Q: What does RPBE ΔSCF on r²SCAN+rVV10 geometries give for a surface Ti atom (bonded to 5 N, and to F of the adsorbate; 0.2 Å above the adsorbate-free surface's top heavy atom) beside the adsorbed product of the step MoF6 → MoF5* + F* on clean TiN(100) (at a coverage of 0.86/nm²) (remark: its lab check passed, but had no case like this; the program warned about the relaxation's electronic state; may be in another magnetic state; its calibration, in a metal, may not carry over; the product may have lower forms; may include a change of magnetic state)?
A: The binding energy of the Ti 2p3/2 photoemission line (zero at the Fermi level, calibrated using one measured line) is 455.03 eV.

Q: What does r²SCAN ΔSCF on r²SCAN+rVV10 geometries give for a surface Ti atom (bonded to H and 8 Si, and to C and Al of the adsorbate; 0.1 Å above the adsorbate-free surface's top heavy atom) beside reacted AlMe2Cl (inserted into a surface bond) on clean C54-TiSi2(001) slab (at a coverage of 0.64/nm²) (remark: its lab check passed, but had no case like this; the thin slab distorts; the surface is metastable, as it has a lower form; its calibration, in a metal, may not carry over; other products may be lower)?
A: The binding energy of the Ti 2p3/2 photoemission line (zero at the Fermi level, calibrated using one measured line) is 454.04 eV.